{"formula": "K2Yb2BiSb (potassium ytterbium bismuth antimonide)", "sg": "P4mm", "xc": "r2SCAN+rVV10", "normalized first moment of the occupied Bi 6s projected density of states about the VBM [eV]": -10.82, "bismuth 6p occupation number per atom": 4.1, "normalized first moment of the occupied Bi 6p projected density of states about the VBM [eV]": -2.19, "antimony 5s occupation number per atom": 1.5, "normalized first moment of the occupied Sb 5s projected density of states about the VBM [eV]": -9.27, "antimony 5p occupation number per atom": 4.1}
{"formula": "Na2MnHf2Te6 (sodium manganese hafnium telluride)", "sg": "C2/m", "xc": "r2SCAN+rVV10", "normalized first moment of the occupied Te 5p projected density of states about the VBM [eV]": -2.53}
{"formula": "Ag3PuCl6 (silver plutonium chloride)", "sg": "R-3", "xc": "r2SCAN+U", "normalized first moment of the occupied Cl 3p projected density of states about the VBM [eV]": -3.12}
{"formula": "Tl2AgCaCl5", "sg": "Cmc21", "xc": "r2SCAN+rVV10", "normalized first moment of the occupied Cl 3p projected density of states about the VBM [eV]": -2.38}
{"formula": "ZnAl2Se2S2", "sg": "Pm", "xc": "r²SCAN", "normalized first moment of the occupied S 3p projected density of states about the VBM [eV]": -2.59}
{"formula": "Cs4GeS4", "sg": "P42/nmc", "xc": "r2SCAN+rVV10", "normalized first moment of the occupied S 3p projected density of states about the VBM [eV]": -1.10}
{"formula": "BaAcSbTe", "sg": "R3m", "xc": "r2SCAN+rVV10", "normalized first moment of the occupied Sb 5s projected density of states about the VBM [eV]": -7.66, "antimony 5p occupation number per atom": 4.3, "normalized first moment of the occupied Sb 5p projected density of states about the VBM [eV]": -0.77, "tellurium 5s occupation number per atom": 1.7, "normalized first moment of the occupied Te 5s projected density of states about the VBM [eV]": -10.43, "tellurium 5p occupation number per atom": 4.9}
{"formula": "NaTlMnCl5 (sodium thallium manganese chloride)", "sg": "C2/c", "xc": "r2SCAN+U+rVV10", "normalized first moment of the occupied Cl 3p projected density of states about the VBM [eV]": -1.87}
{"formula": "Ba2SnAs2", "sg": "P21/c", "xc": "r2SCAN+rVV10", "normalized first moment of the occupied As 4s projected density of states about the VBM [eV]": -9.78, "arsenic 4p occupation number per atom": 4.4, "normalized first moment of the occupied As 4p projected density of states about the VBM [eV]": -1.55}
{"formula": "ordered BeSnAs0.5P1.5", "sg": "C2", "xc": "r²SCAN", "normalized first moment of the occupied As 4p projected density of states about the VBM [eV]": -2.89, "phosphorus 3p occupation number per atom": 3.6, "normalized first moment of the occupied P 3p projected density of states about the VBM [eV]": -3.16}
{"formula": "K3SbSe3", "sg": "P213", "xc": "r2SCAN+rVV10", "normalized first moment of the occupied Se 4p projected density of states about the VBM [eV]": -1.13}
{"formula": "Rb2NpCl6 (rubidium neptunium chloride)", "sg": "Fm-3m", "xc": "r2SCAN+U", "normalized first moment of the occupied Cl 3p projected density of states about the VBM [eV]": -1.71}
{"formula": "BaLaInS4 (barium lanthanum indium sulfide)", "sg": "P21/m", "xc": "r2SCAN+rVV10", "normalized first moment of the occupied In 5s projected density of states about the VBM [eV]": -6.81, "indium 5p occupation number per atom": 1.7, "sulfur 3p occupation number per atom": 4.9, "normalized first moment of the occupied S 3p projected density of states about the VBM [eV]": -1.90}
{"formula": "low-temperature argyrodite Ag9GaSe6", "xc": "r²SCAN", "normalized first moment of the occupied Se 4p projected density of states about the VBM [eV]": -2.81}
{"formula": "CsSn2Cl5 (cesium tin chloride)", "sg": "I4/mcm", "xc": "r2SCAN+rVV10", "normalized first moment of the occupied Cl 3p projected density of states about the VBM [eV]": -2.12}
{"formula": "Ba4Cr2NbS9 (barium chromium niobium sulfide)", "sg": "P321", "xc": "r²SCAN", "normalized first moment of the occupied S 3p projected density of states about the VBM [eV]": -3.39}